{"formula": "gas-phase reaction NH3 + SiH(OSiH3)3 → H2 + Si(NH2)(OSiH3)3", "case": "second reactant: a molecular model of a hydride; surface modeled: silica", "xc": "r2SCAN-D4//ωB97X-D3(BJ)", "remark": "not checked against measurements", "activation enthalpy ΔH‡ at 298 K for the singlet pathway from isolated reactants [kJ/mol]": 125.2}
{"formula": "gas-phase reaction As(NMe2)3 + H2O → As(NMe2)2(OH) + HNMe2", "xc": "ωB97M-V//PBE0-D3(BJ)", "remark": "not checked against measurements; the barrier from the reactants' complex may be much higher", "apparent enthalpy barrier of the single step at 298 K, relative to infinitely separated reactants [kJ/mol]": 72.1, "one-step Gibbs free energy barrier at 298 K and 1 bar relative to the separated reactants [kJ/mol]": 119, "one-step Gibbs free energy barrier at 500 K and 1 bar relative to the separated reactants [kJ/mol]": 151, "one-step Gibbs free energy barrier at 700 K and 1 bar relative to the separated reactants [kJ/mol]": 182}
{"formula": "homogeneous gas reaction of PtCl2(CO) with N2O yielding PtOCl2(CO) and N2 by transfer of an oxygen atom", "xc": "PW6B95-D3(BJ)//ωB97X-D3(BJ)", "remark": "the same calculation in ωB97M-V missed its lab check on activation energies; strong spin-orbit coupling is left out", "activation enthalpy ΔH‡ at 298 K for the singlet pathway from isolated reactants [kJ/mol]": 114.6}
{"formula": "gas-phase reaction ZrCl3(O2CH) → ZrHCl3 + CO2", "xc": "PBE0-D3(BJ)", "remark": "not checked against measurements; the saddle lies below the separated products", "Δ‡H at 298 K (one step) [kJ/mol]": 168.2, "entropy of activation at 298 K and 1 bar (one step) [J/(mol K)]": -3}
{"formula": "abstraction reaction In(CH3)3 + H → In(CH2)(CH3)2 + H2 in the gas phase", "xc": "PW6B95-D3(BJ)//ωB97X-D3(BJ)", "remark": "the same calculation in ωB97M-V missed its lab check on activation energies", "enthalpic barrier at 298 K from infinitely separated reactants along the doublet reaction path [kJ/mol]": 23.8}
{"formula": "the gas-phase reaction Mo(Me-amd)3 + NH3 → Mo(NH2)(Me-amd)2 + HMe-amd", "case": "Me-amd: N,N'-dimethylacetamidinato", "xc": "r2SCAN-D4//PBE0-D3(BJ)", "remark": "not checked against measurements; the saddle lies below the separated products; the reactants first form a complex; the barrier from the reactants' complex may be much higher", "apparent enthalpy barrier of the single step at 298 K, relative to infinitely separated reactants [kJ/mol]": -25.3}
{"formula": "gas-phase reaction Cd(OtBu)2 → Cd(OH)(OtBu) + Me2C=CH2", "xc": "ωB97M-V//PBE0-D3(BJ)", "remark": "not checked against measurements", "Δ‡H at 298 K (one step) [kJ/mol]": 248.5, "activation Gibbs energy ΔG‡ at 298 K and 1 bar for a single step [kJ/mol]": 243, "activation Gibbs energy ΔG‡ at 500 K and 1 bar for a single step [kJ/mol]": 239, "activation Gibbs energy ΔG‡ at 700 K and 1 bar for a single step [kJ/mol]": 235}
{"formula": "gas-phase reaction Hf(CH3O)3Cp + B(OH)(OSiH3)2 → Hf(OB(OSiH3)2)(CH3O)3 + CpH", "case": "second reactant: a molecular model of boron's hydroxyl; surface modeled: silica", "xc": "r2SCAN-D4//ωB97X-D3(BJ)", "remark": "not checked against measurements; another of the model's groups binds in the highest saddle, which may lie too low; part of the path wasn't followed, so the barrier may be higher", "activation enthalpy ΔH‡ at 298 K for the singlet pathway from isolated reactants [kJ/mol]": 31.4}
{"formula": "gas-phase reaction Si(iBu)4 → SiH(iBu)3 + Me2C=CH2", "xc": "ωB97M-V//PBE0-D3(BJ)", "remark": "not checked against measurements", "Δ‡H at 298 K (one step) [kJ/mol]": 331.7, "activation Gibbs energy ΔG‡ at 298 K and 1 bar for a single step [kJ/mol]": 330, "activation Gibbs energy ΔG‡ at 500 K and 1 bar for a single step [kJ/mol]": 327, "activation Gibbs energy ΔG‡ at 700 K and 1 bar for a single step [kJ/mol]": 324}
{"formula": "gas-phase reaction In(vinyl)Cl2 → InHCl2 + C2H2", "xc": "CCSD(T)//PBE0-D3(BJ)", "remark": "not checked against measurements", "Δ‡H at 298 K (one step) [kJ/mol]": 259.0}
{"formula": "gas-phase reaction Si(CH3)3(OCH3) + SiH3OH → Si(CH3)3(OSiH3) + CH3OH", "case": "second reactant: a molecular model of a lone silanol, in its smallest model; surface modeled: silica", "xc": "PBE0-D3(BJ)//ωB97X-D3(BJ)", "remark": "not checked against measurements", "activation enthalpy ΔH‡ at 298 K for the singlet pathway from isolated reactants [kJ/mol]": 96.7}
{"formula": "gas-phase protolysis Ti(N(CH3)2)4 + N2H4 → Ti(N(CH3)2)3(NH2NH) + HN(CH3)2", "xc": "r2SCAN-D4//ωB97X-D3(BJ)", "remark": "the same calculation in ωB97M-V missed its lab check on activation energies", "activation enthalpy ΔH‡ at 298 K for the singlet pathway from isolated reactants [kJ/mol]": 19.0}
{"formula": "gas-phase reaction SiH2Cl2 + H2O → SiHCl2(OH) + H2", "xc": "ωB97M-V//PBE0-D3(BJ)", "remark": "not checked against measurements; the barrier from the reactants' complex may be much higher", "apparent enthalpy barrier of the single step at 298 K, relative to infinitely separated reactants [kJ/mol]": 132.4, "one-step Gibbs free energy barrier at 298 K and 1 bar relative to the separated reactants [kJ/mol]": 175, "one-step Gibbs free energy barrier at 500 K and 1 bar relative to the separated reactants [kJ/mol]": 204, "one-step Gibbs free energy barrier at 700 K and 1 bar relative to the separated reactants [kJ/mol]": 234}
{"formula": "the gas-phase addition VOCl3 + H2O → V(OH)2Cl3", "xc": "ωB97M-V//ωB97X-D3(BJ)", "remark": "not checked against measurements", "activation enthalpy ΔH‡ at 298 K for the singlet pathway from isolated reactants [kJ/mol]": 141.0}
{"formula": "reaction AlF3(g) + SiH4(g) → Al(SiH3)F2(g) + HF(g)", "xc": "PW6B95-D3(BJ)//ωB97X-D3(BJ)", "remark": "not checked against measurements; the saddle lies below the separated products", "activation enthalpy ΔH‡ at 298 K for the singlet pathway from isolated reactants [kJ/mol]": 152.3}
{"formula": "gas-phase reaction Al(N(CH3)2)F2 → AlHF2 + CH3NCH2", "xc": "PBE0-D3(BJ)", "remark": "the same calculation in ωB97M-V missed its lab check on main-group barriers; the saddle lies below the separated products", "one-step enthalpy of activation, 298 K [kJ/mol]": 157.2, "activation entropy at 298 K and 1 bar (one step) [J/(mol K)]": 2}